First-principles data

| Formula | Symmetry | Case | Functional | Remark | Result |
|---|---|---|---|---|---|
| Mo3SeS2Te3 | - | nanosheet | GGA-PBEsol | - | average nearest-neighbor distance ⟨dNN⟩ 2.505 Å; vertical height h between the lowest and highest atoms 3.803 Å; length of lattice vector a 3.338 Å; b-axis length 17.25 Å; average distance from S to its 3 nearest neighbors 2.402 Å; average distance from Se to its 3 nearest neighbors 2.525 Å |
| Os | P63/mmc | neutral Os vacancy, 36-atom cell | GGA-PBEsol | doubtful | N(E) within ~0.4 eV of EF 0.624 states/eV per atom |
| W3GeSi5 | #5 | - | GGA-PBEsol | - | length of lattice vector a 4.620 Å; b-axis length 7.989 Å; length of lattice vector c 6.641 Å; volumetric mass density 10.36 g/cm3; average nearest-neighbor distance ⟨dNN⟩ 2.563 Å; ∠(a, c) of the conventional cell 90.27 degrees |
| CaSb2 | #11 | - | GGA-PBE | - | minimum distance between any two atoms 2.994 Å |